First-principles data

| Compound | Space group | System | Method | Electron affinity [eV] | measured |
|---|---|---|---|---|---|
| GaS | R-3m | sheet, 3 layers | HSE06@PBE | 3.64 | - |
| PtSnSe4 | P2/m | freestanding sheet, 1 layer | rev-vdW-DF2 | 4.87 | - |
| ZrLi2F6(10-10) surface | P-31m | 4.3 Å film | LAK | 1.71 | - |
| wurtzite CdTe(10-10) surface | - | 16.2 Å film | HSE06 | 3.94 | CdTe (zinc blende, F-43m): electron affinity = 4.3 eV |